According to r2SCAN+rVV10, the reaction CoCp(CO)2 → Co(C5H5)(CO)* + CO* (dissociative adsorption) on Au(111) clean surface (slab model with a 1.16 nm² lateral cell) has a Bader charge of the reacting Co atom at the transition state of 0.72 e and a Bader charge of the reacting C atom at the transition state of 1.06 e.